Computed values

* KAg3S2 (P-3m1): HSE06 calculated bandgap energy 2.79 eV